## orthorhombic Ni$_4$Sc$_3$Si$_4$ [Immm], relaxed using the r2SCAN functional, a the shortest axis and c the longest
LAK results
average Fermi velocity: 3.60 ×10⁵ m/s